DFT results

| crystal | system | method | remark | result |
|---|---|---|---|---|
| bare wurtzite ZnO(10-10) | ordered monolayer of the phosphonic acid C12H11O3P (R-PO(OH)2 → RPO3H* + H*, R = biphenyl-4-yl, H* on a surface anion), 2.39 molecules per nm², 2 per cell | r2SCAN+rVV10 on rev-vdW-DF2 geometries | this kind of calculation missed its lab check; such changes were mostly too negative; protons moved, so the layer isn't quite the equation's product | change in work function on coating (the step in the vacuum level, with no band bending) -0.01 eV |
| bare Ni(111) | ordered monolayer of the phosphonic acid C10H6F17O3P (R-PO(OH)2 → RPO3H* + ½ H2, R = 1H,1H,2H,2H-perfluorodecyl), 3.21 molecules per nm², 1 per cell | r2SCAN+rVV10 on rev-vdW-DF2 geometries | this kind of calculation missed its lab check; such changes were mostly too negative | change in work function on coating 0.26 eV |
| Ir(111) (clean surface) | ordered monolayer of the phosphonic acid C7H9O3P (R-PO(OH)2 → RPO3H* + ½ H2, R = benzyl), 4.49 molecules per nm², 2 per cell | r2SCAN+rVV10 on rev-vdW-DF2 geometries | this kind of calculation missed its lab check; such changes were mostly too negative | change in work function on coating -2.16 eV |
| bare RuAl(110) | ordered monolayer of the sulfonic acid C10H5F17O3S (R-SO3H → RSO3* + ½ H2, R = 1H,1H,2H,2H-perfluorodecyl), 3.19 molecules per nm², 2 per cell | BEEF-vdW on rev-vdW-DF2 geometries | this kind of calculation missed its lab check; r2SCAN+rVV10's magnetism here may be an artefact; such changes were mostly too negative | change in work function on coating 0.64 eV |
| clean NiAl(110) | ordered monolayer of the phosphonic acid C12H27O3P (R-PO(OH)2 → RPO3H* + ½ H2, R = dodecyl), 4.33 molecules per nm², 1 per cell | rev-vdW-DF2 | this kind of calculation missed its lab check; such changes were mostly too negative | change in work function on coating -1.91 eV |
| ZrO₂(001) (monoclinic, clean surface) | ordered monolayer of the alcohol C8H18O (R-OH → RO* + H*, R = octyl, H* on a surface anion), 2.48 molecules per nm², 2 per cell | r2SCAN+rVV10 on rev-vdW-DF2 geometries | this kind of calculation missed its lab check; such changes were mostly too negative; the surface may rebuild to a lower form | change in work function on coating (the step in the vacuum level, with no band bending) -0.94 eV |
| bare Pd(111) | ordered monolayer of the amine C4H11N (R-NH2 → RNH2*, R = butyl), 3.81 molecules per nm², 1 per cell | rev-vdW-DF2 | this kind of calculation missed its lab check; r2SCAN+rVV10's magnetism here may be an artefact; such changes were mostly too negative | change in work function on coating -2.74 eV |
| bare Al(111) | ordered monolayer of the sulfonic acid C8H18O3S (R-SO3H → RSO3* + ½ H2, R = octyl), 4.84 molecules per nm², 1 per cell | rev-vdW-DF2 | this kind of calculation missed its lab check; such changes were mostly too negative; a thicker slab binds a little more weakly | change in work function on coating -1.96 eV |